| Compound | System | Functional | Remark | Result |
|---|---|---|---|---|
| 2×1-reconstructed Si(001) with rebonded SB steps and no spectator adsorbates | reaction H* + H* → H2(g) (recombinative desorption) at two neighbouring rebonded atoms at a step's foot (Ge-H and Ge-H), surface supercell of 4.73 nm² | HSE06-D3(BJ)//r2SCAN+rVV10 | not checked against measurements; a structure isn't fully relaxed; the steps were kept buckled, though a level form with spins is lower in some methods | reaction energy ΔEr to the isolated products 1.44 eV; reaction energy to the adsorbed products, before desorption 1.33 eV; product desorption energy 0.11 eV |
| NH₃* + I* → NH₂* + HI* on NiAl(110) (Al/Ni termination) | - | r2SCAN+rVV10//rev-vdW-DF2 | not checked against measurements | reaction energy with each species adsorbed separately 1.95 eV |
| H atom transfer from adsorbed AlH(CH₃)₂Cl to the Al-terminated Al₃Ta(110) surface, leaving Al(CH₃)₂Cl* | - | r2SCAN+rVV10//rev-vdW-DF2 | this method puts whole depositions too far uphill | reaction energy with each species adsorbed separately -0.07 eV |
| SiClF* dissociation into SiF* and Cl* on the Si-terminated C49-TiSi₂(021) surface (a < c < b) | - | rev-vdW-DF2 | not checked against measurements | reaction energy with each species adsorbed separately -0.60 eV |
| the reaction chain-C6* → CCCC* + C2* on Mo(110) | chain-C6: a chain of bare carbon atoms | RPBE//rev-vdW-DF2 | not checked against measurements | reaction energy with each species adsorbed separately -0.91 eV |
| BCl* → B* + Cl* on Ir(111) | - | optB88-vdW//rev-vdW-DF2 | not checked against measurements | reaction energy with each species adsorbed separately 0.71 eV |
| reaction (MeCp)* → cyclo[C(CH2)CHCHCHCH]* + H* on Al/Sc-terminated Al3Sc(111) | - | optB88-vdW//rev-vdW-DF2 | not checked against measurements | reaction energy with each species adsorbed separately 0.08 eV |
| the reaction BF* + H* → HF* + B* on Rh(111) | - | r2SCAN+rVV10//rev-vdW-DF2 | not checked against measurements; the slab's lower magnetic state isn't used | reaction energy with each species adsorbed separately 2.32 eV |
| a-Al₂O₃ slab with 7.2 surface OH per nm² | reaction O-H* + Ru(dmbd)(CO)3 → O-Ru(CO)3(dmbd·H)* (Ru(dmbd)(CO)3 = tricarbonyl(2,3-dimethylbutadiene)ruthenium), supercell area of 1.11 nm² | r2SCAN+rVV10 | not checked against measurements; one patch of a glass that a learned potential made; the slab has a lower form | reaction energy from the separated reactants to the adsorbed products -0.33 eV |
| clean (110) surface of GaAs | reaction In(CH3)3(g) → In(CH3)2* + CH3* (dissociative adsorption; In(CH3)2 goes to the As atom and CH3 to the Ga atom) at two top atoms that surface each other across a trough (bare Ga and bare As), surface supercell of 1.35 nm² | rev-vdW-DF2//r2SCAN+rVV10 | not checked against measurements | energy of reaction, from isolated reactants to product -1.19 eV |
| Cu2O(100) with 5.6 bridging OH per nm² (a model of copper's native oxide) | reaction O-H* + Ru(EtCp)2 → O-Ru(EtCp)* + EtCpH (Ru(EtCp)2 = bis(ethylcyclopentadienyl)ruthenium), 1.43 nm² cell | r2SCAN+rVV10 | not checked against measurements | reaction energy from the separated reactants to the adsorbed products 0.31 eV; reaction energy from the separated reactants to the separated products 1.41 eV; reaction energy between isolated reactants and isolated products, surface annealed 1.22 eV; by-product desorption energy 1.10 eV |
| cyclo[CH(O)CH₂CH₂CHCHCH]* → chd* + O* on Ru(101̄5) | chd: 1,3-cyclohexadiene | rev-vdW-DF2 | not checked against measurements | reaction energy with each species adsorbed separately -1.32 eV |
| amorphous Si₄O₅N₂ network | reaction Si-O + NH3 → Si-NH2 + H-O of one molecule with one Si-O bond, site selected as typical, Si–O distance 1.62 Å, first shell of 3 O and 1 N for the attacked Si and 2 Si for the leaving O, Si–O–Si = 124° | r2SCAN+rVV10 | this method missed its lab check on reaction energies; a learned potential made the glass; other bonds change too; the attacked bond doesn't fully break | energy of the product minus that of the free molecule plus the empty glass 1.39 eV |
| clean amorphous InGaZnO₄ surface | etch step *Zn + *OH + HBr(g) → *Zn-Br + H2O(g) (HBr turning OH into H2O, with its Br going to Zn; once the site has reacted with 1 HBr), cell area 1.16 nm² | RPBE//r2SCAN+rVV10 | not checked against measurements; one patch of a glass that a learned potential made | reaction energy from the separated reactants to the separated products 0.36 eV |
| amorphous AlN network | reaction Al-N + NH3 → Al-NH2 + H-N of one molecule with one Al-N bond, reaction at one typical 1.84 Å bond, where the attacked Al has 4 N ligands and the departing N binds 4 Al at 85°, 126° and 129° to that bond | rev-vdW-DF2 on r2SCAN+rVV10 geometries | the same calculation in r2SCAN+rVV10 missed its lab check on reaction energies; a learned potential made the glass; other bonds change too; the search is unsure in glasses with a metal; the attacked bond doesn't fully break; includes a lasting rearrangement of the glass | energy of the product minus that of the free molecule plus the empty glass 2.22 eV |
| Ti(NH₂)Br₂* → Ti(NH)Br₂* + H* on N/Ti-terminated TiN(100) | - | rev-vdW-DF2 | this method puts whole depositions too far uphill | reaction energy with each species adsorbed separately 0.41 eV |
| the reaction TaH3Cp2* + H* → TaH2Cp2* + H2* on Si-terminated TaSi2(10-12) | - | optB88-vdW//rev-vdW-DF2 | this method puts whole depositions too far uphill | reaction energy with each species adsorbed separately -0.30 eV |
| reaction Ta((CH3)3CNH)N* + H* → TaN* + (CH3)3CNH2* on N-terminated ε-TaN(10-11) | - | rev-vdW-DF2 | this method puts whole depositions too far uphill | reaction energy with each species adsorbed separately 1.08 eV |
| model ruthenium native oxide, disordered RuO₂ on Ru(0001), OH density 3.8 per nm² | reaction TiCl4 → TiCl3* + Cl*, supercell area of 1.57 nm² | r2SCAN+rVV10 | not checked against measurements; a structure isn't fully relaxed; one patch of a glass that a learned potential made; the reference surface relaxed to a lower form | ΔE_rxn (separated reactants → adsorbed products, surface annealed) -1.54 eV |
| reaction Al(CH3CH(CH2)CH3)2(Cp)* → Al(CH3CH(CH2)CH3)(Cp)* + CH3CH(CH2)CH3* on Al-terminated RuAl(100) | - | RPBE//rev-vdW-DF2 | this method puts whole depositions too far uphill | reaction energy with each species adsorbed separately -0.19 eV |
| surface reaction Pt(CH₃)₂(ads) + H(ads) → Pt(CH₃)(ads) + CH₄(ads) on Si-terminated PtSi(011) (lattice parameters b < a < c) | - | optB88-vdW//rev-vdW-DF2 | this method puts whole depositions too far uphill; a pose with a barely broken bond is lower | reaction energy with each species adsorbed separately 0.17 eV |
| Cl atom transfer from adsorbed SiCl₂I₂ to the Si-terminated Mo₃Si(110) surface, leaving SiClI₂* | - | r2SCAN+rVV10//rev-vdW-DF2 | not checked against measurements | reaction energy with each species adsorbed separately -0.34 eV |
| MoF₅(a) → MoF₄(a) + F(a) on the Si-terminated (112) face of the tetragonal polymorph of MoSi₂ | - | rev-vdW-DF2 | this method puts whole depositions too far uphill | reaction energy with each species adsorbed separately -0.96 eV |
| hydrogenated amorphous silicon, with 10% H (modelled as H12Si108) | reaction Si-Si + NH3 → Si-NH2 + H-Si of one molecule with one Si-Si bond, lowest found in a search over such bonds | rev-vdW-DF2 on r2SCAN+rVV10 geometries | the same calculation in r2SCAN+rVV10 missed its lab check on reaction energies; a learned potential made the glass; some cells of the glass have a lower form; the energy may include a settling of the glass | energy of the product minus that of the free molecule plus the empty glass -1.41 eV |